Ni₂AuIn in P4/mmm, tetragonal, in the Pd₂AuIn lattice; DFT (PBEsol); softest optical mode frequency at q = 0 (negative if unstable) 61.38 cm⁻¹
Pb2ClF5 in I4mm; DFT (r2SCAN); softest optical mode frequency at q = 0 (negative if unstable) -41.06 cm⁻¹